Relaxed structures from a DFT study of a Si vacancy near the interface of HfO2/SiO2 on Si(001)

They can include metastable forms and reference structures, such as a clean host or a free molecule. Learned potentials proposed many of the starting structures, and made any amorphous part.

A periodic cell (H4Hf33O130Si121, charge -2), relaxed in HSE06:
288
Lattice="10.8885 0 0 0 10.8885 0 1.0762 -0.3654 37.9438" pbc="T T T"
O 2.9 2.662 0.137
O 8.377 8.061 0.2
Si 4.072 3.787 0.337
Si 9.513 9.22 0.315
Si 2.054 7.009 0.416
Si 1.64 1.675 0.462
Si 4.151 9.335 0.473
Si 7.542 1.757 0.624
Si 7.26 6.933 0.55
Si 9.207 3.53 0.661
Si 0.298 8.1 1.596
Si 2.87 -0.008 1.669
Si 5.703 2.717 1.717
Si 8.517 10.858 1.748
Si 3.069 5.41 1.753
Si 5.682 8.143 1.793
Si 0.145 2.722 1.882
Si 8.367 5.348 1.858
Si 4.311 1.298 3.05
Si 1.603 4.106 3.11
Si 9.866 6.745 3.071
Si 1.583 9.473 3.067
Si 7.083 9.522 3.095
Si 9.823 1.249 3.217
Si 6.954 4.072 3.196
Si 4.384 6.75 3.175
Si 2.962 2.683 4.414
Si 8.458 8.122 4.407
Si 8.384 2.668 4.452
Si 0.322 5.453 4.531
Si 2.968 8.127 4.468
Si 0.293 10.794 4.527
Si 5.661 10.81 4.47
Si 5.679 5.423 4.591
Si 1.646 1.31 5.829
Si 7.019 1.319 5.793
Si 4.258 4.036 5.84
Si 9.773 4.051 5.786
Si 7.095 6.824 5.84
Si 9.793 9.448 5.835
Si 1.726 6.758 5.935
Si 4.363 9.394 5.906
Si 8.391 -0.036 7.116
Si 0.238 2.696 7.139
Si 5.677 2.707 7.131
Si 2.998 -0.053 7.199
Si 8.406 5.405 7.157
Si 0.275 8.105 7.202
Si 3.163 5.45 7.367
Si 5.676 7.955 7.356
Si 4.316 1.389 8.527
Si 9.686 1.381 8.465
Si 1.577 4.113 8.464
Si 6.778 4.3 8.46
Si 9.728 6.8 8.537
Si 7.027 9.531 8.478
Si 1.68 9.413 8.557
Si 4.961 6.166 9.165
Si 11.067 -0.041 9.798
Si 2.94 2.811 9.834
Si 8.223 2.819 9.761
Si 5.682 0.015 9.85
Si 11.105 5.45 9.863
Si 3.156 7.97 9.879
Si 8.335 8.187 9.874
Si 6.702 6.853 10.95
Si 1.509 1.417 11.03
Si 4.295 4.367 11.022
Si 9.603 4.132 11.12
Si 6.973 1.432 11.226
Si 1.559 6.864 11.209
Si 4.304 9.559 11.193
Si 9.666 9.577 11.227
Si 2.897 0.127 12.355
Si 10.985 2.703 12.37
Si 8.146 5.537 12.357
Si 5.573 2.877 12.47
Si 11.046 8.213 12.533
Si 8.281 0.024 12.639
Si 2.915 5.533 12.568
Si 5.663 8.221 12.586
Si 1.451 4.085 13.664
Si 1.613 9.637 13.707
Si 4.226 1.417 13.805
Si 9.573 6.847 13.774
Si 9.736 1.372 13.886
Si 6.936 4.185 13.892
Si 4.213 6.96 13.998
Si 6.96 9.54 14.104
Si 10.794 5.236 14.938
Si 2.566 2.561 14.994
Si 0.522 0.232 15.115
Si 8.633 3.033 15.086
Si 5.043 10.495 15.131
Si 5.82 5.808 15.244
Si 3.257 8.832 15.152
Si 8.18 7.887 15.393
O 1.544 1.421 15.582
O 9.728 4.149 15.62
O 7.003 6.817 15.755
H 0.639 5.93 16.026
O 8.052 2.293 16.442
O 3.021 3.356 16.356
H 5.295 0.044 16.539
O 11.169 10.311 16.542
O 5.146 5.371 16.68
O 2.484 8.726 16.652
O 8.889 8.114 16.897
Si 1.265 9.414 17.473
Si 2.555 3.428 17.887
Si 7.828 2.744 17.961
O 6.418 3.53 18.034
O 1.035 4.027 18.03
O 10.007 5.962 18.003
Si 5.278 4.669 18.1
Si 9.772 7.558 18.133
O 11.208 8.296 18.179
O 9.192 3.507 18.449
O 2.63 1.959 18.547
O 3.777 4.26 18.595
Si 10.469 4.525 18.588
O 1.93 10.299 18.673
O 7.53 1.481 18.914
O 5.886 5.617 19.286
Si 2.033 0.804 19.472
O 9.02 7.808 19.603
O 11.421 1.304 19.88
O 6.659 10.103 19.97
Si 7.529 0.575 20.227
O 10.687 4.723 20.18
O 9.108 0.261 20.503
O 2.903 0.641 20.831
Si 6.356 5.21 20.776
Si 10.383 1.053 21.056
O 7.801 4.566 21.081
Si 9.191 8.011 21.197
Hf 5.993 8.808 21.267
O 5.263 4.184 21.435
O 6.352 6.674 21.505
O 7.036 1.256 21.605
O 3.239 5.796 21.675
O 10.336 8.963 21.651
Hf 9.703 4.488 21.788
O 10.025 2.433 21.909
O 4.152 8.262 21.907
O 9.307 6.592 22.046
O 7.837 8.566 22.021
O 2.831 3.19 22.172
Si 3.875 4.404 22.191
O 1.556 7.741 22.159
O 11.063 0.309 22.331
Si 3.013 7.221 22.382
O 5.434 10.266 22.566
Hf 3.111 1.07 22.731
O 11.264 4.825 23.144
Hf 0.698 9.269 23.135
Hf 7.569 6.644 23.306
O 2.601 10 23.277
Hf 6.571 0.875 23.494
O 4.867 1.94 23.56
O 1.584 1.849 23.723
O 3.835 4.628 23.848
O 6.462 5.023 23.832
Hf 10.435 1.574 23.944
O 8.845 4.889 23.946
O 8.401 2 24
O 3.342 7.236 24.053
O 5.879 7.619 24.06
Hf 4.45 9.219 24.12
Hf 1.837 3.857 24.172
Hf 10.418 6.057 24.718
O 11.457 7.857 24.668
O 10.645 10.643 24.738
O 8.717 7.454 24.775
O 6.228 10.178 24.883
Hf 7.495 3.627 25.018
Hf 5.041 5.935 24.998
O 3.72 0.336 25.096
O 11.003 3.082 25.265
O 1.369 5.509 25.449
O 6.564 1.7 25.51
Hf 4.529 2.194 25.7
O 2.711 3.029 25.89
O 5.581 4.022 25.941
Hf 2.156 7.334 26.014
O 3.712 8.787 26.029
O 6.699 6.283 26.341
O 3.749 6.038 26.513
O 8.62 9.782 26.52
O 9.787 6.017 26.601
Hf 6.836 -0.225 26.742
Hf 8.307 7.591 26.778
Hf 10.54 10.445 26.794
O 1.472 0.787 26.869
O 7.986 3.765 26.914
O 1.29 9.137 26.884
Hf 3.034 10.479 26.928
O 9.942 1.47 27.056
Hf 0.947 2.725 27.165
O 4.702 0.92 27.357
O 6.51 8.853 27.567
Hf 6.517 4.929 27.907
O 9.98 7.945 28.026
O 1.948 6.916 28.072
O 7.269 1.159 28.174
O 10.393 3.93 28.202
O 2.25 3.8 28.324
Hf 8.882 2.513 28.392
O 4.919 3.701 28.49
Hf 3.386 5.484 28.504
O 8.033 6.185 28.551
Hf 9.966 5.873 28.752
O 5.225 6.419 28.849
O 2.787 9.727 28.895
O 10.634 10.339 28.874
Hf 0.837 8.52 28.99
Hf 5.607 1.893 29.215
O 0.935 1.883 29.368
O 7.312 3.478 29.422
Hf 5.781 8.355 29.403
O 5.423 10.509 29.666
O 3.739 1.521 29.901
O 11.076 6.939 30.111
Hf 2.371 2.986 30.212
O 9.28 1.873 30.269
O 2.907 5.114 30.383
O 7.387 8.221 30.39
Hf 3.628 10.382 30.547
Hf 10.908 0.492 30.594
O 9.563 4.645 30.773
O 4.438 8.501 30.909
O 0.904 9.36 30.894
O 5.869 2.5 31.256
Hf 7.945 3.246 31.421
O 1.955 0.844 31.613
O 1.085 3.687 31.677
Si 10.603 4.492 31.991
Si 7.736 8.407 31.956
O 3.535 3.394 32.067
O 7.097 4.922 32.117
O 9.197 7.844 32.191
Hf 11.185 7.868 32.175
O 9.9 0.104 32.283
O 2.426 7.214 32.269
O 7.495 9.951 32.335
Si 4.846 2.595 32.532
Hf 2.541 5.188 32.485
O 7.836 1.701 32.63
O 11.268 5.813 32.621
O 3.219 9.836 32.707
O 6.54 7.589 32.779
Si 8.435 0.249 32.948
O 4.259 1.108 32.857
Si 2.749 0.47 33.009
O 4.763 5.958 32.965
Hf 4.079 7.953 32.991
O 9.805 3.583 33.1
Si 6.411 5.941 33.135
O 5.445 3.285 33.874
O 11.191 8.705 33.956
O 1.936 0.77 34.326
O 2.479 5.21 34.43
O 7.214 5.84 34.543
O 8.294 0.064 34.562
Si 10.017 3.421 34.774
O 3.44 7.617 34.828
O 11.54 2.86 35.103
O 3.509 2.499 35.334
O 8.814 2.489 35.259
O 9.656 4.896 35.301
O 9.284 7.442 35.262
Si 5.135 2.759 35.416
Si 10.774 8.121 35.405
O 6.229 1.537 35.514
Si 1.982 1.92 35.49
Si 8.511 6.043 35.528
Si 2.476 6.449 35.475
Si 7.842 1.226 35.598
O 11.851 6.961 35.712
O 10.848 9.183 36.645
O 5.469 3.747 36.657
O 1.906 1.214 36.932
O 2.896 5.884 36.924
O 7.903 5.964 37.017
O 8.185 0.781 37.088
H 10.722 3.568 37.25
H 5.869 9.548 37.201
O 4.156 7.835 37.908

A periodic cell (H4Hf33O130Si121, charge -1, net moment 1 μB), relaxed in HSE06:
288
Lattice="10.8885 0 0 0 10.8885 0 1.0762 -0.3654 37.9438" pbc="T T T"
O 2.94 8.344 0.012
O 2.829 2.76 0.16
O 8.282 8.146 0.211
Si 4.005 3.883 0.324
Si 9.433 9.29 0.298
Si 1.964 7.099 0.423
Si 1.575 1.762 0.46
Si 7.17 7.007 0.532
Si 4.058 9.444 0.49
Si 7.471 1.834 0.632
Si 9.133 3.615 0.679
Si 0.19 8.171 1.605
Si 8.45 0.04 1.743
Si 2.8 0.114 1.703
Si 5.633 2.825 1.713
Si 3.001 5.503 1.748
Si 5.593 8.223 1.777
Si 0.079 2.799 1.883
Si 8.258 5.429 1.862
Si 1.501 9.554 3.044
Si 4.231 1.466 3.075
Si 1.533 4.2 3.104
Si 9.718 6.835 3.082
Si 6.994 9.602 3.078
Si 9.755 1.323 3.21
Si 6.869 4.156 3.226
Si 4.309 6.833 3.175
Si 5.596 0.059 4.411
Si 2.886 8.216 4.441
Si 0.224 -0.022 4.512
Si 8.315 2.738 4.453
Si 2.907 2.865 4.492
Si 0.189 5.519 4.477
Si 8.295 8.187 4.459
Si 5.59 5.52 4.624
Si 1.57 1.418 5.794
Si 6.941 1.406 5.794
Si 9.69 4.124 5.788
Si 1.551 6.852 5.837
Si 9.68 9.537 5.795
Si 4.288 9.562 5.804
Si 4.18 4.267 6.001
Si 6.901 6.912 5.968
Si 2.926 0.048 7.127
Si 8.33 0.029 7.11
Si 11.064 2.745 7.131
Si 11.039 8.182 7.129
Si 5.595 2.771 7.154
Si 8.343 5.48 7.173
Si 5.426 8.207 7.399
Si 2.876 5.727 7.452
Si 1.668 9.413 8.411
Si 9.753 1.309 8.458
Si 4.308 1.367 8.515
Si 1.535 4.112 8.477
Si 7.011 4.059 8.499
Si 9.745 6.796 8.529
Si 7.016 9.554 8.471
Si 3.274 7.784 9.24
Si 5.699 0.002 9.85
Si 8.376 2.653 9.843
Si 2.942 2.768 9.807
Si 8.362 8.169 9.839
Si 11.134 10.767 9.773
Si 5.668 5.389 9.88
Si 11.091 5.412 9.879
Si 4.358 9.321 10.948
Si 1.593 1.307 11.023
Si 1.753 6.795 10.986
Si 4.335 4.049 11.248
Si 9.701 4.035 11.178
Si 7.012 6.775 11.183
Si 9.754 9.482 11.213
Si 7.045 1.31 11.261
Si 3.012 -0.081 12.241
Si 11.094 2.59 12.386
Si 11.222 8.097 12.43
Si 8.359 5.411 12.539
Si 2.985 5.487 12.524
Si 5.685 8.141 12.545
Si 8.367 -0.096 12.642
Si 5.694 2.666 12.624
Si 1.568 3.996 13.639
Si 1.706 9.54 13.669
Si 4.287 1.192 13.808
Si 9.806 6.773 13.831
Si 9.804 1.274 13.878
Si 7.024 4.071 13.982
Si 4.283 6.873 13.984
Si 7.028 9.422 14.077
Si 2.655 2.444 14.973
Si 10.965 5.125 14.993
Si 0.59 0.13 15.08
Si 8.749 2.927 15.132
Si 3.317 8.725 15.159
Si 5.129 10.339 15.164
Si 5.894 5.734 15.251
Si 8.299 7.801 15.377
O 1.584 1.343 15.532
O 9.861 4.045 15.614
O 7.131 6.707 15.69
H 0.849 5.745 16.094
O 3.088 3.242 16.335
O 8.204 2.166 16.48
O 11.246 10.208 16.498
H 5.392 -0.087 16.559
O 2.542 8.633 16.646
O 5.174 5.396 16.682
O 8.953 8.052 16.888
Si 1.328 9.338 17.474
Si 2.618 3.344 17.875
O 6.513 3.531 17.882
Si 7.898 2.702 17.966
O 1.106 3.963 18.032
O 10.079 5.902 17.975
Si 5.344 4.626 18.073
Si 9.829 7.493 18.137
O 11.265 8.231 18.175
O 2.675 1.88 18.536
O 9.258 3.462 18.458
O 3.854 4.172 18.555
Si 10.541 4.475 18.6
O 1.98 10.241 18.659
O 7.506 1.497 18.949
O 5.943 5.541 19.276
Si 2.068 0.742 19.482
O 9.065 7.75 19.588
O 0.563 1.244 19.867
O 6.669 10.088 19.971
Si 7.54 0.556 20.242
O 10.741 4.7 20.184
O 9.126 0.25 20.474
O 2.925 0.595 20.844
Si 6.381 5.178 20.789
Si 10.403 1.027 21.047
O 7.826 4.538 21.089
Si 9.218 7.983 21.186
Hf 6.005 8.796 21.279
O 5.279 4.161 21.442
O 6.367 6.653 21.489
O 7.064 1.229 21.624
O 10.363 8.946 21.619
O 3.259 5.776 21.675
Hf 9.733 4.47 21.791
O 10.048 2.414 21.889
O 4.159 8.245 21.887
O 9.33 6.572 22.041
O 7.862 8.542 22
O 2.847 3.168 22.171
Si 3.89 4.382 22.198
O 1.567 7.717 22.158
O 11.066 0.288 22.331
Si 3.027 7.204 22.377
O 5.444 10.254 22.573
Hf 3.124 1.054 22.751
O 11.277 4.813 23.145
Hf 0.706 9.248 23.128
Hf 7.584 6.633 23.3
O 2.606 9.977 23.279
Hf 6.58 0.864 23.512
O 4.882 1.936 23.561
O 1.589 1.839 23.723
O 6.472 5.02 23.833
Hf 10.441 1.562 23.942
O 3.844 4.611 23.854
O 8.857 4.879 23.941
O 8.409 1.997 24
O 3.357 7.225 24.049
O 5.89 7.616 24.038
Hf 4.455 9.207 24.122
Hf 1.844 3.847 24.18
Hf 10.423 6.048 24.723
O 11.462 7.847 24.663
O 10.643 10.636 24.737
O 8.721 7.448 24.769
O 6.218 10.175 24.898
Hf 7.503 3.624 25.018
Hf 5.046 5.935 24.996
O 3.709 0.347 25.08
O 11.005 3.076 25.263
O 6.572 1.699 25.517
O 1.374 5.502 25.453
Hf 4.532 2.202 25.699
O 2.712 3.026 25.899
O 5.585 4.025 25.939
Hf 2.157 7.333 26.017
O 3.708 8.79 26.024
O 6.692 6.296 26.339
O 3.754 6.043 26.514
O 8.611 9.786 26.518
O 9.786 6.021 26.602
Hf 6.831 -0.218 26.755
Hf 8.304 7.598 26.775
Hf 10.531 10.45 26.796
O 1.46 0.793 26.871
O 7.983 3.777 26.916
O 1.284 9.142 26.878
Hf 3.023 10.488 26.915
O 9.93 1.476 27.06
Hf 0.938 2.731 27.171
O 4.691 0.928 27.352
O 6.501 8.861 27.573
Hf 6.51 4.943 27.906
O 9.978 7.956 28.018
O 1.941 6.922 28.07
O 7.255 1.169 28.184
O 10.384 3.94 28.207
O 2.239 3.808 28.33
Hf 8.871 2.523 28.393
O 4.908 3.717 28.487
Hf 3.382 5.49 28.507
O 8.028 6.2 28.548
Hf 9.96 5.885 28.752
O 5.218 6.431 28.855
O 2.777 9.739 28.885
O 10.622 10.349 28.876
Hf 0.833 8.534 28.986
Hf 5.59 1.907 29.217
O 0.916 1.895 29.372
O 7.298 3.493 29.421
Hf 5.764 8.371 29.404
O 5.4 10.528 29.668
O 3.722 1.542 29.906
O 11.063 6.963 30.115
Hf 2.347 3.003 30.221
O 9.263 1.892 30.276
O 2.885 5.135 30.387
O 7.371 8.257 30.392
Hf 3.601 10.402 30.54
Hf 10.887 0.509 30.596
O 9.544 4.669 30.773
O 4.415 8.523 30.911
O 0.901 9.384 30.893
O 5.849 2.523 31.259
Hf 7.925 3.27 31.417
O 1.936 0.877 31.617
O 1.063 3.714 31.686
Si 10.583 4.522 31.993
Si 7.715 8.436 31.959
O 3.511 3.421 32.071
O 7.07 4.947 32.111
O 9.175 7.869 32.195
Hf 11.163 7.895 32.166
O 9.879 0.126 32.293
O 2.403 7.244 32.272
O 7.474 9.976 32.357
Si 4.825 2.626 32.533
Hf 2.521 5.218 32.486
O 7.818 1.733 32.639
O 11.246 5.843 32.626
O 3.201 9.871 32.71
O 6.513 7.614 32.772
O 4.239 1.146 32.883
Si 8.415 0.278 32.958
Si 2.73 0.504 33.012
O 4.733 5.986 32.964
Hf 4.058 7.987 32.983
O 9.777 3.624 33.107
Si 6.382 5.967 33.122
O 5.416 3.332 33.873
O 11.164 8.742 33.951
O 1.909 0.812 34.328
O 2.449 5.257 34.441
O 7.182 5.871 34.535
O 8.264 0.111 34.579
Si 9.982 3.467 34.774
O 3.417 7.665 34.83
O 11.504 2.908 35.115
O 3.474 2.548 35.346
O 8.783 2.539 35.275
O 9.622 4.94 35.314
O 9.249 7.484 35.265
Si 5.097 2.814 35.41
Si 10.739 8.166 35.395
O 6.192 1.595 35.527
Si 1.946 1.968 35.483
Si 8.472 6.086 35.517
Si 2.446 6.505 35.47
Si 7.804 1.28 35.599
O 11.822 7.018 35.729
O 10.789 9.235 36.638
O 5.417 3.813 36.652
O 1.86 1.271 36.934
O 2.866 5.961 36.936
O 7.847 6.021 37.006
O 8.128 0.85 37.104
H 5.77 9.646 37.212
H 10.651 3.665 37.274

A periodic cell (H4Hf33O130Si121), relaxed in HSE06:
288
Lattice="10.8885 0 0 0 10.8885 0 1.0762 -0.3654 37.9438" pbc="T T T"
O 3.002 8.264 0.044
O 2.847 2.715 0.197
Si 4.023 3.837 0.333
O 8.309 8.109 0.254
Si 9.454 9.258 0.305
Si 1.99 7.041 0.421
Si 1.587 1.72 0.464
Si 7.194 6.968 0.539
Si 4.093 9.395 0.5
Si 7.495 1.79 0.627
Si 9.163 3.568 0.684
Si 0.231 8.141 1.592
Si 2.819 0.066 1.697
Si 5.655 2.772 1.714
Si 8.466 0.001 1.763
Si 3.002 5.435 1.77
Si 5.623 8.18 1.798
Si 0.095 2.747 1.906
Si 8.294 5.387 1.859
Si 1.522 9.521 3.049
Si 4.251 1.405 3.077
Si 9.782 6.79 3.057
Si 7.013 9.563 3.107
Si 9.775 1.274 3.235
Si 1.553 4.117 3.155
Si 6.902 4.104 3.207
Si 4.313 6.79 3.168
Si 5.596 0.017 4.446
Si 2.897 8.179 4.44
Si 8.391 8.159 4.424
Si 2.913 2.735 4.542
Si 8.336 2.697 4.461
Si 0.22 5.481 4.5
Si 0.257 10.825 4.541
Si 5.605 5.46 4.58
Si 6.954 1.374 5.803
Si 9.728 4.066 5.795
Si 7.025 6.819 5.833
Si 4.255 9.524 5.84
Si 9.732 9.502 5.831
Si 1.601 1.27 5.933
Si 1.565 6.848 5.858
Si 4.218 4.174 5.952
Si 8.377 0.032 7.106
Si 0.229 2.736 7.169
Si 5.585 2.708 7.171
Si 8.338 5.4 7.152
Si 11.036 8.116 7.213
Si 5.685 8.222 7.186
Si 2.943 5.667 7.357
Si 2.883 10.702 7.376
Si 4.275 1.326 8.546
Si 9.715 1.368 8.479
Si 6.955 4.067 8.502
Si 1.56 4.16 8.519
Si 9.656 6.757 8.517
Si 7.072 9.586 8.49
Si 4.359 7.129 8.804
Si 1.467 9.196 8.819
Si 2.935 2.779 9.825
Si 10.995 -0.065 9.853
Si 5.699 0 9.854
Si 8.326 2.703 9.863
Si 5.662 5.48 9.885
Si 11.044 5.462 9.869
Si 8.347 8.169 9.873
Si 4.404 9.214 10.845
Si 1.484 7.122 10.872
Si 1.568 1.315 11.023
Si 9.693 4.056 11.19
Si 4.273 4.153 11.23
Si 7.04 6.771 11.247
Si 6.973 1.379 11.271
Si 9.614 9.566 11.286
Si 2.99 10.737 12.142
Si 11.093 2.623 12.393
Si 2.899 5.716 12.357
Si 11.052 8.194 12.518
Si 5.612 2.748 12.62
Si 8.359 5.408 12.586
Si 5.689 8.162 12.561
Si 8.253 -0.006 12.682
Si 1.539 4.151 13.545
Si 4.207 1.205 13.727
Si 1.667 9.593 13.655
Si 9.76 1.323 13.862
Si 9.723 6.814 13.898
Si 4.219 6.927 13.947
Si 6.981 4.091 14.013
Si 6.963 9.494 14.115
Si 2.61 2.55 14.892
Si 10.943 5.18 15
Si 0.561 0.211 15.053
Si 8.728 2.954 15.148
Si 3.263 8.768 15.148
Si 5.813 5.764 15.243
Si 5.047 10.408 15.157
O 1.482 1.501 15.431
Si 8.212 7.852 15.411
O 9.851 4.076 15.589
O 7.01 6.786 15.668
H 0.857 5.761 16.097
O 3.051 3.3 16.274
H 5.289 0.02 16.54
O 8.216 2.17 16.488
O 11.26 10.297 16.473
O 2.493 8.655 16.625
O 5.103 5.432 16.672
O 8.868 8.077 16.911
Si 1.296 9.385 17.463
Si 2.59 3.362 17.83
O 6.508 3.579 17.797
Si 7.88 2.736 17.965
O 1.084 3.994 18.002
O 10.065 5.938 17.955
Si 5.32 4.643 18.055
Si 9.784 7.522 18.143
O 11.203 8.291 18.132
O 9.239 3.503 18.441
O 2.639 1.881 18.451
O 3.838 4.158 18.524
Si 10.526 4.511 18.594
O 1.961 10.261 18.65
O 7.45 1.561 18.964
O 5.924 5.543 19.261
Si 2.061 0.775 19.459
O 9.038 7.767 19.592
O 0.565 1.283 19.857
O 6.663 10.115 19.961
Si 7.531 0.585 20.237
O 10.732 4.734 20.171
O 9.125 0.29 20.417
O 2.939 0.641 20.805
Si 6.376 5.199 20.779
Si 10.394 1.056 21.029
O 7.822 4.556 21.062
Si 9.203 8.006 21.192
Hf 5.997 8.825 21.278
O 5.275 4.183 21.433
O 6.369 6.677 21.469
O 7.078 1.235 21.634
O 10.357 8.966 21.6
O 3.253 5.795 21.663
Hf 9.723 4.492 21.787
O 10.036 2.439 21.872
O 4.155 8.262 21.87
O 9.318 6.593 22.039
O 7.853 8.571 22.005
O 1.562 7.739 22.143
O 2.848 3.186 22.157
Si 3.886 4.404 22.19
O 11.045 0.305 22.312
Si 3.022 7.224 22.366
O 5.425 10.28 22.569
Hf 3.129 1.075 22.726
O 11.272 4.826 23.134
Hf 0.701 9.267 23.116
Hf 7.573 6.653 23.3
O 2.599 10.005 23.256
Hf 6.578 0.874 23.52
O 4.877 1.948 23.561
O 1.589 1.85 23.701
O 3.837 4.632 23.844
O 6.467 5.036 23.826
Hf 10.438 1.576 23.93
O 8.851 4.891 23.927
O 8.408 2.011 23.999
O 3.348 7.247 24.038
O 5.88 7.631 24.032
Hf 4.443 9.228 24.123
Hf 1.841 3.858 24.17
O 10.647 -0.237 24.728
Hf 10.418 6.061 24.714
O 11.458 7.861 24.651
O 8.716 7.458 24.767
O 6.221 10.18 24.892
Hf 7.498 3.636 25.014
Hf 5.04 5.947 24.992
O 3.714 0.344 25.082
O 11.006 3.082 25.254
O 1.368 5.513 25.442
O 6.568 1.707 25.516
Hf 4.528 2.207 25.7
O 2.709 3.035 25.888
O 5.58 4.033 25.931
Hf 2.15 7.341 26.009
O 3.705 8.794 26.023
O 6.69 6.299 26.335
O 3.746 6.049 26.508
O 8.616 9.791 26.514
O 9.784 6.025 26.595
Hf 6.834 -0.218 26.752
Hf 8.302 7.602 26.773
Hf 10.534 10.46 26.787
O 1.464 0.799 26.87
O 7.98 3.778 26.913
O 1.281 9.146 26.876
Hf 3.025 10.491 26.919
O 9.935 1.484 27.057
Hf 0.936 2.736 27.161
O 4.689 0.933 27.355
O 6.51 8.859 27.573
Hf 6.507 4.944 27.901
O 9.974 7.952 28.021
O 1.931 6.92 28.066
O 7.256 1.168 28.181
O 10.384 3.942 28.206
O 2.241 3.806 28.326
Hf 8.87 2.525 28.39
O 4.907 3.712 28.483
Hf 3.375 5.493 28.5
O 8.027 6.196 28.546
Hf 9.959 5.887 28.745
O 5.213 6.431 28.85
O 2.776 9.733 28.886
O 10.624 10.35 28.871
Hf 0.829 8.534 28.983
Hf 5.591 1.905 29.212
O 0.918 1.895 29.378
O 7.295 3.49 29.421
Hf 5.769 8.366 29.404
O 5.399 10.516 29.662
O 3.726 1.535 29.913
O 11.059 6.962 30.119
Hf 2.353 2.999 30.216
O 9.26 1.884 30.274
O 2.888 5.133 30.385
O 7.373 8.243 30.399
Hf 3.603 10.392 30.539
Hf 10.888 0.506 30.591
O 9.545 4.654 30.788
O 4.423 8.515 30.919
O 0.902 9.379 30.892
O 5.856 2.51 31.265
Hf 7.926 3.261 31.413
O 1.94 0.867 31.623
O 1.073 3.708 31.689
Si 10.59 4.511 32.001
Si 7.718 8.432 31.963
O 3.522 3.418 32.074
O 7.078 4.935 32.124
O 9.179 7.87 32.209
Hf 11.165 7.887 32.159
O 9.886 0.118 32.294
O 2.409 7.237 32.278
O 7.476 9.974 32.354
Si 4.831 2.617 32.535
Hf 2.526 5.212 32.479
O 11.251 5.837 32.629
O 7.831 1.732 32.654
O 3.208 9.862 32.718
O 6.522 7.608 32.786
O 4.241 1.142 32.898
Si 8.423 0.272 32.953
Si 2.735 0.494 33.014
O 4.743 5.978 32.974
Hf 4.065 7.979 32.983
O 9.802 3.611 33.128
Si 6.391 5.961 33.129
O 5.422 3.313 33.886
O 11.179 8.717 33.963
O 1.919 0.797 34.338
O 2.451 5.238 34.441
O 7.193 5.858 34.547
O 8.279 0.093 34.577
Si 10 3.45 34.784
O 3.43 7.648 34.842
O 11.519 2.892 35.145
O 8.807 2.518 35.302
O 9.634 4.917 35.343
O 9.264 7.463 35.292
O 3.49 2.523 35.38
Si 5.113 2.789 35.415
Si 10.756 8.142 35.401
O 6.214 1.578 35.548
Si 1.959 1.948 35.492
Si 8.484 6.065 35.523
Si 2.46 6.484 35.468
Si 7.826 1.257 35.6
O 11.842 7.004 35.762
O 5.429 3.78 36.674
O 10.796 9.212 36.655
O 1.87 1.245 36.95
O 2.886 5.922 36.935
O 7.857 6 37.02
O 8.153 0.806 37.107
H 5.803 9.598 37.224
H 10.708 3.619 37.291
